{"compound": "amorphous Ga-Zn oxide (Ga:Zn = 1:1)", "system": "O atom (neighbours Ga at 1.84 Å (which has 3 O), Ga at 1.86 Å (4 O), Zn at 2.14 Å (4 O); 1.97 Å from the defect) at an O vacancy (charge +1; the missing O was bonded to 2 Ga and 1 Zn; nearest metals Ga at 1.5 Å, Ga at 2.0 Å, Zn at 2.1 Å, Ga at 3.3 Å and Ga at 3.4 Å)", "method": "r2SCAN", "remark": "a learned potential made the glass; this form is never the stable one in HSE06", "net s spin on the atom (in its PAW sphere) [electrons]": 0.004, "net p spin on the atom (in its PAW sphere) [electrons]": 0.055}
{"compound": "Lu3TlC", "space_group": "Pm-3m", "system": "r2SCAN structure", "method": "LAK", "remark": "its Fermi surface is small, so slight doping could change this greatly", "mean Fermi velocity [×10⁵ m/s]": 4.31}
{"compound": "free-standing rutile (P42/mnm) SnO2(100) slab with 6 cation layers", "system": "clean slab", "method": "r2SCAN on r2SCAN+rVV10 geometries", "remark": "not checked against measurements", "surface energy (mean of both faces) [J/m²]": 1.45, "energy relative to the bulk rutile (P42/mnm) phase [meV per cation]": 459.3, "magnitude of the difference between its faces' vacuum levels [eV]": 0.00}
{"compound": "amorphous InGaZnO4 (cooled at 270 K/ps)", "system": "Zn atom (neighbours O at 1.88, 1.96, 2.00 and 2.00 Å; nearest metal In at 3.07 Å; 2.68 Å from the defect) at interstitial H (charge 0; as H on metal; nearest metals Zn at 1.8 Å, Ga at 2.0 Å, Zn at 2.7 Å, In at 3.1 Å and Ga at 3.1 Å)", "method": "LAK on r2SCAN geometries", "remark": "a learned potential made the glass; the structure isn't a minimum in HSE06; the isotropic part lacks core polarization; this form is never the stable one in HSE06", "isotropic ⁶⁷Zn hyperfine coupling [MHz]": -8.6, "principal ⁶⁷Zn hyperfine value (smallest in size) [MHz]": -8.4, "principal ⁶⁷Zn hyperfine value (middle in size) [MHz]": -8.5, "principal ⁶⁷Zn hyperfine value (largest in size) [MHz]": -8.9}